First-principles data

Calculations on TiCuB (space group P-3m1, no. 164) with r2SCAN yield a ρ of 5.867 g/cm3, a mean distance to the closest neighbouring atom of 2.171 angstrom, a lattice parameter along the a axis of 2.982 angstrom, a cell length c of 8.982 angstrom and a Cu-site bond length averaged over the 12 nearest neighbours of 2.774 angstrom.
With PBEsol, we obtain for PbZnSnTe3 (space group Imm2) a ρ of 7.395 g/cm3, a mean distance to the closest neighbouring atom of 2.953 angstrom, a lattice parameter along the a axis of 4.286 angstrom, a unit-cell edge length b of 6.241 angstrom, a cell length c of 13.00 angstrom and a Zn-site bond length averaged over the 6 nearest neighbours of 2.940 angstrom.
Calculations on Mg2BC2 (space group I4/mmm, no. 139) with PBEsol yield a ρ of 2.425 g/cm3, a mean distance to the closest neighbouring atom of 1.772 angstrom, a lattice parameter along the a axis of 3.234 angstrom, a cell length c of 10.93 angstrom, a mean nearest-neighbor distance dNN(C) of 1.437 angstrom and a mean nearest-neighbor distance dNN(B) of 1.437 angstrom.
With r2SCAN, we obtain for half-Heusler TiIrAs (+0.5% biaxial strain parallel to (001)) a ρ of 10.12 g/cm3, a mean distance to the closest neighbouring atom of 2.561 angstrom, a shortest bond length from As to its first coordination sphere of 2.561 angstrom, a longest As bond length in the first coordination shell of 2.561 angstrom and a strain perpendicular to the (001) plane of -0.583 %.
With HSE06, we obtain for Na2BiSbSe4 (space group P2/m) a ρ of 5.451 g/cm3, a mean distance to the closest neighbouring atom of 2.933 angstrom, a lattice parameter along the a axis of 7.189 angstrom, a unit-cell edge length b of 4.153 angstrom, a cell length c of 7.462 angstrom and an angle between the a and c axes of the conventional cell of 108.7 deg.
With r2SCAN+D3(BJ), we obtain for TiSnPtS6 (space group P3m1, no. 156) a ρ of 5.010 g/cm3, a mean distance to the closest neighbouring atom of 2.458 angstrom, a lattice parameter along the a axis of 3.542 angstrom, a cell length c of 16.90 angstrom and a S-site bond length averaged over the 3 nearest neighbours of 2.458 angstrom.
Calculations on calcium tungstate (space group I41/a, no. 88) with r2SCAN yield a ρ of 6.135 g/cm3, a mean distance to the closest neighbouring atom of 1.897 angstrom, a lattice parameter along the a axis of 5.243 angstrom, a cell length c of 11.34 angstrom and a mean interatomic distance between calcium and its 8 nearest neighbouring atoms of 2.453 angstrom. Measurements on it find a density of 6.06 g/cm³ (phosphor) and a = 5.242, c = 11.372 Å (scheelite, 298 K, X-ray diffraction).
Calculations on Al4P2AsSb (space group P-42m, no. 111) with r2SCAN yield a ρ of 3.289 g/cm3, a mean distance to the closest neighbouring atom of 2.441 angstrom, a lattice parameter along the a axis of 5.696 angstrom, a cell length c of 5.704 angstrom and an Al-site bond length averaged over the 4 nearest neighbours of 2.470 angstrom.
Calculations on PtTeSe (space group P3m1, no. 156) with r2SCAN yield a ρ of 9.354 g/cm3, a mean distance to the closest neighbouring atom of 2.608 angstrom, a lattice parameter along the a axis of 3.905 angstrom, a cell length c of 5.399 angstrom and a Pt-site bond length averaged over the 6 nearest neighbours of 2.619 angstrom.
With PBEsol, we obtain for NiPt2Zn (space group P4/mmm, no. 123) a ρ of 15.98 g/cm3, a mean distance to the closest neighbouring atom of 2.629 angstrom, a lattice parameter along the a axis of 3.882 angstrom, a cell length c of 3.546 angstrom and a Pt-site bond length averaged over the 12 nearest neighbours of 2.668 angstrom.
Calculations on CoPtGe (space group F-43m) with r2SCAN yield a ρ of 12.29 g/cm3, a mean distance to the closest neighbouring atom of 2.429 angstrom, a lattice parameter along the a axis of 5.610 angstrom and a Co-site bond length averaged over the 4 nearest neighbours of 2.429 angstrom.
With PBEsol, we obtain for antimony telluride (space group I41md, no. 109) a ρ of 6.207 g/cm3, a mean distance to the closest neighbouring atom of 2.907 angstrom, a lattice parameter along the a axis of 7.227 angstrom, a cell length c of 12.84 angstrom and a Sb-site bond length averaged over the 4 nearest neighbours of 2.972 angstrom. In experiments on Sb2Te3 (R-3m), the density is 6.5 g/cm³ (300 K).
With r2SCAN, we obtain for MgLi2SiSSe3 (space group Cm) a ρ of 3.093 g/cm3, a mean distance to the closest neighbouring atom of 2.308 angstrom, a lattice parameter along the a axis of 7.892 angstrom, a unit-cell edge length b of 7.979 angstrom, a cell length c of 6.908 angstrom and an angle between the a and c axes of the conventional cell of 124.2 deg.
Calculations on ZrTaSnS6 (space group P3m1, no. 156) with r2SCAN+D3(BJ) yield a ρ of 4.980 g/cm3, a mean distance to the closest neighbouring atom of 2.530 angstrom, a lattice parameter along the a axis of 3.565 angstrom, a cell length c of 17.67 angstrom and a S-site bond length averaged over the 3 nearest neighbours of 2.530 angstrom.
Calculations on HfTa2W3C6 (space group P4mm) with r2SCAN yield a ρ of 14.77 g/cm3, a mean distance to the closest neighbouring atom of 2.195 angstrom, a lattice parameter along the a axis of 3.138 angstrom, a cell length c of 13.29 angstrom and a W-site bond length averaged over the 6 nearest neighbours of 2.213 angstrom.
Calculations on Hg5SSeTe3 (space group Cm, no. 8) with r2SCAN yield a ρ of 7.728 g/cm3, a mean distance to the closest neighbouring atom of 2.702 angstrom, a lattice parameter along the a axis of 23.38 angstrom, a unit-cell edge length b of 4.502 angstrom, a cell length c of 6.346 angstrom and an angle between the a and c axes of the conventional cell of 105.7 deg.